PtCo₂ (Pnma, orthorhombic), (100) face, thickness t = 10.3 Å
functional: HSE03
remark: doubtful: the cells may be in different spin or electronic states, so their differences needn't come from the stated change
vacuum work function: 4.54 eV

NiPt₄Fe₅ (Pmmm, orthorhombic), (110) face, thickness t = 6.5 Å
functional: PBEsol
specific surface energy: 2.14 J m⁻²

ZrNiP₂ (P4/nmm, tetragonal), substitutional sulfur on the phosphorus site (SP) (8-fold site), 1 out of 16
functional: r2SCAN
substitution energy: 0.09 eV

RbCuCl3 (I4/mcm), (100) surface, 14.1 Å film
functional: r2SCAN
⟨d_NN⟩: 2.469 Å
slab thickness d between the centres of the outermost atoms: 13.72 Å
smallest interatomic separation: 2.174 Å

Al₂HfSc₄ (R-3m, rhombohedral), (10-11) face, thickness t = 12.3 Å
functional: r²SCAN+SOC
DOS near E_F (about ±0.2 eV): 1.031 states/eV per atom

Ti₃AsSe₃ (P6₃/m, hexagonal)
functional: HSEsol
theoretical band gap: 0.00 eV

PtMg₂BaSi (I4mm, tetragonal), neutral interstitial silicon (Siᵢ), 25 atoms per supercell, pure elements as reference
functional: mBEEF
remark: doubtful: it includes the strain energy of another functional's geometry
E_f: 0.89 eV

Au₂Ti₂C (R-3m, rhombohedral), (10-11) face, thickness t = 10.5 Å
functional: HISS
remark: doubtful: it includes the strain energy of another functional's geometry
specific surface energy: 1.70 J m⁻²

Y₅Te, (110)-oriented film, ca. 13 Å thick, outermost yttrium exchanged for scandium
functional: PBEsol
DOS near E_F (about ±0.2 eV): 1.463 states/eV per atom

NbHf₃CN₂ (I4mm, tetragonal), (100) face, thickness t = 9.0 Å
functional: HSE06
vacuum work function: 2.91 eV

Sc4STe5 (C2/m), (100) surface, 8.4 Å film
functional: PBEsol
DOS near E_F (about ±0.2 eV): 0.234 states/eV per atom

NiMoSrP₂ (I-4m2, tetragonal), neutral interstitial nickel (Niᵢ), calculated in a cell of 25 atoms
functional: r2SCAN
max. displacement of host atoms: 1.050 Å

AgMg₃Ba₄ (P4/mmm, tetragonal), substitutional gold on the magnesium site (AuMg) (14-fold site), 1 out of 12
functional: r2SCAN
substitution energy: -1.15 eV

AlInScY (P4mm, tetragonal)
functional: r2SCAN
DOS near E_F (about ±0.4 eV): 0.562 states/eV per atom

YRh2Zn4 (P42/mnm), (100) surface, 3.7 Å film
functional: optB88-vdW
vacuum work function: 4.29 eV

W3Pt (Pm-3n)
functional: BEEF-vdW
DOS near E_F (about ±0.4 eV): 0.926 states/eV per atom

Sc₂TeSe (R3m, rhombohedral)
functional: r2SCAN
DOS near E_F (about ±0.4 eV): 0.461 states/eV per atom

KRbSe₅ (Cm, monoclinic), neutral interstitial rubidium (Rbᵢ), calculated in a cell of 28 atoms
functional: r2SCAN
max. displacement of host atoms: 2.592 Å

fcc Cu, substitutional molybdenum (MoCu), 1 out of 27
functional: r2SCAN
DOS near E_F (about ±0.4 eV): 0.393 states/eV per atom
degree of spin polarisation around E_F: 1.11 %

FeHgC₄N₄S₄ (I-4, tetragonal), neutral hydrogen in an interstitial position (Hᵢ), calculated in a cell of 28 atoms
functional: OFR2
DOS near E_F (about ±0.4 eV): 0.175 states/eV per atom
degree of spin polarisation around E_F: -84.29 %
M_tot per cell: 8.998 μ_B
maximum spin magnetic moment on a single atom: 3.583 μ_B

PdBr₂ (P4₂/mnm, tetragonal), substitutional selenium on the bromine site (SeBr), Se doping level: 12.5%
functional: TM
DOS near E_F (about ±0.4 eV): 0.569 states/eV per atom

SrClBr (Pm, monoclinic), neutral chlorine vacancy defect (VCl) (4-fold site), calculated in a cell of 24 atoms
functional: PBEsol
theoretical largest spacing between adjacent energy levels near the Fermi level: 3.526 eV
theoretical occupied-unoccupied gap: 0.372 eV

Ti₄HfC₅ (I4/m, tetragonal), neutral hafnium vacancy defect (VHf), calculated in a cell of 40 atoms
functional: optB88-vdW
DOS near E_F (about ±0.4 eV): 0.237 states/eV per atom

PdSc₂Mg₂ (I4/mmm, tetragonal), (110) face, thickness t = 4.6 Å
functional: r2SCAN
remark: doubtful
DOS near E_F (about ±0.2 eV): 1.078 states/eV per atom